Calculated properties

With scalar-relativistic r²SCAN, we obtain for the Ti + Zr system (two neutral atoms in free space) (projectile: Zr, target: Ti at rest, energy: lab frame, scattering: classical, potential: repulsive part, state: lowest found) (remark: not checked against measurements) a nuclear stopping cross-section Sn(E) at E = 291 eV of 506 eV Å², a nuclear stopping cross-section Sn(E) at E = 872 eV of 956 eV Å², a nuclear stopping cross-section Sn(E) at E = 2906 eV of 1720 eV Å² and a nuclear stopping cross-section Sn(E) at E = 8717 eV of 2540 eV Å².